Relaxed structures from a DFT study of these cases:
- (cyclopentadienyl)tris(dimethylamido)hafnium adsorbed on a full inhibitor layer of octylphosphonic acid (bound by OctPO3H2 → PC8H18O3* + ½ H2; 5.7 per nm²) on bare Ru(0001)
- the reaction HfCp(NMe2)3 → C11H22HfN3* + H* (by C-H scission; HfCp(NMe2)3 = (cyclopentadienyl)tris(dimethylamido)hafnium) at a full inhibitor layer of octylphosphonic acid (bound by OctPO3H2 → PC8H18O3* + ½ H2; 5.7 per nm²) on bare Ru(0001)
- the reaction HfCp(NMe2)3 → Hf(C5H5)(NMe2)2* + NMe2* (HfCp(NMe2)3 = (cyclopentadienyl)tris(dimethylamido)hafnium) at a full inhibitor layer of octylphosphonic acid (bound by OctPO3H2 → PC8H18O3* + ½ H2; 5.7 per nm²) on bare Ru(0001)
- the reaction [C8H18O3P]H* + HfCp(NMe2)3 → [C8H18O3P]Hf(C5H5)(NMe2)2* + HNMe2 (HfCp(NMe2)3 = (cyclopentadienyl)tris(dimethylamido)hafnium) at a full inhibitor layer of octylphosphonic acid (bound by OctPO3H2 → PC8H18O3* + ½ H2; 5.7 per nm²) on bare Ru(0001)
- (cyclopentadienyl)tris(dimethylamido)hafnium adsorbed on a full inhibitor layer of octylphosphonic acid (bound by OctPO3H2 → PC8H18O3* + ½ H2; 5.7 per nm²), less one molecule per cell, on bare Ru(0001)
- the reaction [C8H17O3P]H* + HfCp(NMe2)3 → [C8H17O3P]Hf(C5H5)(NMe2)2* + HNMe2 (HfCp(NMe2)3 = (cyclopentadienyl)tris(dimethylamido)hafnium) at a full inhibitor layer of octylphosphonic acid (bound by OctPO3H2 → PC8H18O3* + ½ H2; 5.7 per nm²), less one molecule per cell, on bare Ru(0001)
- the reaction HfCp(NMe2)3 → C11H22HfN3* + H* (by C-H scission; HfCp(NMe2)3 = (cyclopentadienyl)tris(dimethylamido)hafnium) at a full inhibitor layer of octylphosphonic acid (bound by OctPO3H2 → PC8H18O3* + ½ H2; 5.7 per nm²), less one molecule per cell, on bare Ru(0001)
- the reaction HfCp(NMe2)3 → Hf(C5H5)(NMe2)2* + NMe2* (HfCp(NMe2)3 = (cyclopentadienyl)tris(dimethylamido)hafnium) at a full inhibitor layer of octylphosphonic acid (bound by OctPO3H2 → PC8H18O3* + ½ H2; 5.7 per nm²), less one molecule per cell, on bare Ru(0001)

They can include metastable forms and reference structures, such as a clean host or a free molecule. Learned potentials proposed many of the starting structures, and made any amorphous part.

A slab (C75H167HfN3O24P8Ru100), relaxed in r2SCAN+rVV10 with the first 50 atoms held:
378
Lattice="13.485 0 0 -6.7425 11.6784 0 0 0 37.5" pbc="T T F"
Ru 0 1.557 6
Ru 2.697 1.557 6
Ru 5.394 1.557 6
Ru 8.091 1.557 6
Ru 10.788 1.557 6
Ru -1.349 3.893 6
Ru 1.348 3.893 6
Ru 4.045 3.893 6
Ru 6.742 3.893 6
Ru 9.439 3.893 6
Ru -2.697 6.229 6
Ru 0 6.229 6
Ru 2.697 6.229 6
Ru 5.394 6.229 6
Ru 8.091 6.229 6
Ru -4.046 8.564 6
Ru -1.349 8.564 6
Ru 1.348 8.564 6
Ru 4.045 8.564 6
Ru 6.742 8.564 6
Ru -5.394 10.9 6
Ru -2.697 10.9 6
Ru 0 10.9 6
Ru 2.697 10.9 6
Ru 5.394 10.9 6
Ru 1.348 0.779 8.126
Ru 4.045 0.779 8.126
Ru 6.742 0.779 8.126
Ru 9.439 0.779 8.126
Ru 12.136 0.779 8.126
Ru 0 3.114 8.126
Ru 2.697 3.114 8.126
Ru 5.394 3.114 8.126
Ru 8.091 3.114 8.126
Ru 10.788 3.114 8.126
Ru -1.349 5.45 8.126
Ru 1.348 5.45 8.126
Ru 4.045 5.45 8.126
Ru 6.742 5.45 8.126
Ru 9.439 5.45 8.126
Ru -2.697 7.786 8.126
Ru 0 7.786 8.126
Ru 2.697 7.786 8.126
Ru 5.394 7.786 8.126
Ru 8.091 7.786 8.126
Ru -4.046 10.121 8.126
Ru -1.349 10.121 8.126
Ru 1.348 10.121 8.126
Ru 4.045 10.121 8.126
Ru 6.742 10.121 8.126
Ru 8.1 1.557 10.244
Ru -1.355 3.899 10.25
Ru 1.353 3.894 10.246
Ru -4.045 8.559 10.249
Ru -1.358 8.563 10.248
Ru -0.001 1.552 10.254
Ru 2.701 1.556 10.254
Ru 5.39 1.563 10.266
Ru 10.787 1.561 10.259
Ru 4.05 3.896 10.26
Ru 6.74 3.898 10.26
Ru 9.441 3.902 10.261
Ru -2.699 6.233 10.261
Ru -0.004 6.233 10.255
Ru 2.695 6.227 10.267
Ru 5.398 6.234 10.263
Ru 8.098 6.232 10.275
Ru 1.347 8.567 10.261
Ru 4.049 8.553 10.253
Ru 6.742 8.558 10.251
Ru -5.397 10.892 10.256
Ru -2.699 10.905 10.265
Ru 0.004 10.888 10.256
Ru 2.697 10.897 10.258
Ru 5.398 10.892 10.261
Ru 1.355 0.776 12.275
Ru 4.048 0.795 12.314
Ru 6.76 0.778 12.264
Ru 9.446 0.781 12.29
Ru 12.135 0.776 12.286
Ru 0.005 3.122 12.275
Ru 2.693 3.115 12.283
Ru 5.392 3.131 12.312
Ru 8.094 3.102 12.266
Ru 10.806 3.139 12.302
Ru 1.311 5.441 12.276
Ru -1.36 5.475 12.269
Ru 4.053 5.477 12.301
Ru 6.751 5.489 12.317
Ru 9.455 5.48 12.347
Ru -2.711 7.771 12.277
Ru -0.031 7.791 12.303
Ru 2.705 7.771 12.309
Ru 5.419 7.778 12.274
Ru 8.092 7.782 12.284
Ru -4.04 10.1 12.302
Ru -1.353 10.118 12.285
Ru 1.364 10.109 12.308
Ru 4.062 10.085 12.286
Ru 6.737 10.087 12.315
O 8.061 3.05 14.349
O -1.276 10.274 14.343
O 1.358 0.721 14.389
O 9.466 0.692 14.394
O 12.113 0.838 14.419
O 2.713 3.172 14.371
O 11.009 3.191 14.437
O 1.059 5.432 14.364
O 1.544 10.087 14.437
O 4.172 0.8 14.487
O 6.72 0.759 14.486
O -0.002 2.958 14.541
O 5.268 3.343 14.538
O 3.973 5.433 14.476
O 0.046 7.773 14.474
O 4.028 10.149 14.539
O -4.191 10.219 14.497
O 6.764 10.167 14.48
O 9.353 5.3 14.581
H 6.85 1.714 14.699
H 0.768 2.342 14.664
H 6.121 4.527 14.661
O 6.874 5.246 14.676
H 3.218 6.67 14.685
O 2.551 7.459 14.654
H 4.882 10.614 14.708
P 12.081 2.262 14.936
P 3.888 3.95 14.919
P -5.516 10.985 14.92
P 2.667 10.96 14.929
P -1.384 11.664 14.924
P 8.199 4.415 15.001
P 1.115 6.813 14.972
H -4.055 9.253 14.957
H -3.059 5.754 15.545
H -0.909 8.32 15.485
O -3.92 8.086 15.567
O -2.442 6.175 16.248
O -1.459 8.469 16.337
P -2.786 7.688 16.463
C 12.046 2.165 16.731
C 3.745 3.912 16.716
C 8.206 3.952 16.745
H -0.563 10.535 16.736
C -5.493 11.063 16.715
C 2.646 11.074 16.736
C -1.222 11.405 16.698
H 2.926 0.761 16.759
H 8.926 3.125 16.769
C 1.018 6.569 16.753
H 9.121 0.436 16.947
H 7.221 3.497 16.911
H 1.641 5.687 16.934
H 4.799 11.144 16.909
H 12.645 1.288 16.994
H 11.011 1.919 16.993
H 4.086 2.915 17.011
H 2.676 3.936 16.955
H -0.013 6.265 16.96
H 5.517 5.109 17.084
H -5.051 10.121 17.057
H 1.827 10.451 17.103
H -2.192 11.04 17.051
H 6.955 11.04 17.062
H 1.402 1.497 17.158
H 0.055 3.646 17.18
C 1.996 0.588 17.306
H 7.037 1.152 17.265
H 4.02 5.965 17.331
H 2.444 8.068 17.337
H -1.583 4.237 17.351
H 4.094 9.634 17.42
C -0.946 3.366 17.53
C 4.505 4.994 17.485
C 3.949 10.717 17.451
C 6.072 0.79 17.635
H 9.523 5.371 17.635
H 0.767 8.542 17.575
H 5.414 1.663 17.69
C 1.464 7.703 17.664
C 8.537 4.953 17.836
H 7.826 5.788 17.823
H -3.593 9.083 18.124
C -3.223 8.052 18.168
H -4.079 7.44 18.46
H 5.94 9.186 18.691
C 2.238 0.344 18.787
H -1.246 8.566 18.825
H 10.496 0.632 18.867
H 0.137 10.967 18.938
H -3.859 11.14 18.895
C 3.959 11.233 18.886
C 6.246 0.181 19.025
C -0.893 3.02 19.014
C 4.572 4.663 18.972
H -0.312 2.097 19.139
H 9.16 3.368 19.139
H 5.116 3.716 19.092
C 1.556 7.256 19.122
H 1.286 0.057 19.244
C 8.573 4.294 19.21
H 2.222 6.385 19.186
C -2.095 7.978 19.187
H 6.049 11.619 19.156
H 3.813 1.753 19.258
H 3.558 4.464 19.347
H -1.737 6.945 19.275
H 11.581 2.787 19.375
H 3.13 10.785 19.442
H -1.473 11.496 19.376
H 2.194 2.365 19.548
H 7.565 3.988 19.515
H 0.716 4.355 19.503
H 6.226 5.957 19.472
H 0.576 6.915 19.471
C 2.822 1.469 19.626
H 3.024 8.717 19.602
C 5.273 11.012 19.633
C 5.757 9.565 19.703
H 7.853 1.404 19.766
H -0.873 5.013 19.839
H 4.651 6.651 19.801
C -0.276 4.093 19.894
H 10.198 5.484 19.932
C 5.226 5.718 19.854
C 2.084 8.354 20.027
H 1.396 9.211 20.001
C 6.841 1.111 20.069
H 6.256 2.039 20.114
H 4.965 8.935 20.121
H -5.618 9.885 20.083
C 9.198 5.185 20.271
H 8.619 6.115 20.359
H -2.9 9.522 20.442
H 7.284 8.298 20.522
C 7.02 9.363 20.541
C -2.524 8.496 20.552
H 5.159 11.416 20.645
H -3.368 7.906 20.926
H 3.499 0.087 21.118
C 2.915 1.018 21.079
H -0.561 9.089 21.188
C -0.143 3.656 21.347
H 5.868 4.296 21.331
C 5.324 5.25 21.302
H 1.909 0.746 21.429
H 0.411 2.708 21.387
H 0.714 11.221 21.401
C 6.884 0.478 21.453
H 9.862 3.584 21.54
H 3.025 7.097 21.497
C 2.326 7.944 21.474
C 9.319 4.534 21.64
H -0.999 7.455 21.641
C -1.391 8.476 21.564
H 5.867 0.19 21.75
H 4.537 2.281 21.722
H 4.315 5.024 21.675
H -1.137 3.441 21.761
H 1.538 4.923 21.777
H 3.781 9.491 21.833
H 7.025 6.42 21.921
H 1.396 7.578 21.923
H 2.948 2.946 22.043
H 8.323 4.274 22.018
C 6.887 9.802 21.995
H 6.668 10.875 22.046
C 3.525 2.013 22.051
H 8.522 1.625 22.249
C 0.563 4.68 22.222
H -0.005 5.62 22.219
H 5.481 7.199 22.197
H -2.458 5.683 22.261
C 5.996 6.232 22.251
C 2.887 9.081 22.319
H 2.164 9.907 22.344
H 6.024 9.295 22.442
H -4.5 10.087 22.445
C 7.488 1.378 22.521
H 6.947 2.335 22.54
C 10.034 5.419 22.651
H 9.49 6.367 22.748
H 8.407 8.449 22.73
C -5.349 9.505 22.807
C -1.792 8.966 22.946
H -2.173 9.993 22.872
H -2.624 8.362 23.325
H 4.152 0.515 23.454
C 3.583 1.453 23.467
H 1.307 3.264 23.649
H 0.181 9.545 23.561
C 0.763 4.214 23.656
H 6.51 4.766 23.733
C 6.011 5.743 23.694
H 3.932 7.831 23.719
C 3.24 8.681 23.745
H 2.568 1.181 23.781
C 7.467 0.758 23.911
H 10.746 3.848 23.938
C -0.644 8.931 23.941
H -5.485 9.73 23.868
H 1.263 11.484 23.879
C 10.189 4.789 24.028
H 4.98 5.563 24.022
H -0.251 7.908 24.005
H 4.745 10.219 24.017
H -0.208 3.989 24.112
H 2.479 5.479 24.054
H 6.434 0.509 24.18
H 5.204 2.71 24.159
H 2.341 8.321 24.259
H 9.2 4.522 24.416
H 7.751 6.834 24.395
H 0.278 0.222 24.544
C 4.202 2.411 24.474
C 1.513 5.23 24.504
C 3.862 9.826 24.531
H 3.605 3.321 24.57
H -1.602 5.998 24.636
H 0.951 6.163 24.591
H 6.23 7.693 24.628
H 3.154 10.653 24.639
H 9.115 1.898 24.741
C 6.697 6.704 24.655
C 8.076 1.653 24.98
C -2.589 5.713 25.01
H 7.53 2.597 25.06
H 11.226 0.767 25.186
H -3.161 6.634 25.159
C -0.046 0.972 25.252
C -1.032 9.41 25.333
H -1.477 10.41 25.256
H 4.29 1.958 25.465
H 1.695 4.857 25.514
H 4.172 9.527 25.533
C 12.097 1.267 25.579
H 6.652 6.344 25.685
H -1.819 8.76 25.732
H -4.619 11.097 25.652
H 0.929 10.115 25.912
H 8.058 1.174 25.961
C 0.789 1.827 26.015
H 1.869 1.844 25.997
H -2.45 5.242 25.985
H -4.429 9.447 26.259
C 0.151 9.446 26.289
H 0.599 8.454 26.398
C 12.1 2.292 26.553
C -4.438 10.509 26.551
C -0.037 2.644 26.817
H -3.423 10.744 26.909
H 11.229 2.73 27.02
H 2.801 10.644 27.191
H -0.136 9.793 27.283
H 0.296 3.393 27.52
H 10.051 0.616 27.591
N -5.426 10.773 27.573
Hf 13.161 0.315 27.707
H 4.27 8.783 27.655
C 3.385 11.25 27.899
N 4.765 10.82 27.958
H 5.877 9.073 28.336
C 4.844 9.424 28.343
H -5.123 8.93 28.582
C -5.094 10.014 28.771
H 2.892 11.157 28.88
H -4.08 10.255 29.125
H 1.83 1.701 29.174
H 4.433 9.259 29.351
N -0.113 1.023 29.611
H -5.791 10.234 29.583
C 1.086 1.749 29.975
H 0.884 2.812 30.183
H 11.514 0.472 30.4
C 12.4 1.043 30.68
H 1.552 1.326 30.878
H 12.082 2.067 30.932
H 12.811 0.603 31.602
